Compound & Case & Method & Remark & ΔBE(Hf 4f7/2) vs. the substrate peak [eV] \\
\hline
bare (1̄11) surface of monoclinic HfO₂ & surface Hf atom (bonded to 6 O, and to F of the adsorbate; 0.9 Å below the adsorbate-free surface's top heavy atom; one of 2 alike) beside reacted hexafluorobutadiene (split into C4F5 (on Hf and O) and F (on Hf)), coverage 0.76 per nm² & PBEsol ΔSCF on r2SCAN+rVV10 geometries & its lab check passed, but had no case like this; other products may be lower; less sure for a transition metal in a compound & 0.15 \\